| formula | system | method | remark | C_Q(²H) [MHz] | electric-field-gradient (EFG) asymmetry η |
|---|---|---|---|---|---|
| amorphous InGaZnO4 | H atom (neighbours Zn at 1.71 Å (which has 4 O), In at 1.93 Å (6 O); nearest O at 2.53 and 2.61 Å) at interstitial H (charge -1; as H on metal; nearest metals Zn at 1.7 Å, In at 1.9 Å, Zn at 2.4 Å, In at 3.1 Å and Ga at 3.5 Å) | LAK on r2SCAN geometries | such values missed their lab check, which had only other elements; a learned potential made the glass; usually not the lowest form at this charge | 0.073 | 0.08 |